First-principles data

## LaThN2I (space group P21/m)
HSE06 results
computed smallest direct gap: 3.401 eV

## tetragonal bismuth oxyselenide (Bi2O2Se) (space group I4/mmm), under uniaxial strain of -0.5% in the [100] direction
PBEsol results
remark: without LO-TO splitting
highest-frequency Γ mode without LO–TO splitting: 433 1/cm

## monoclinic Li2S5Sr2Th (space group C2/m)
HSE06 results
enthalpy of formation: -2.01 eV/atom

## Hf4N (space group Cmmm)
r2SCAN results
N(E) within ~0.2 eV of E_F: 0.386 states/eV per atom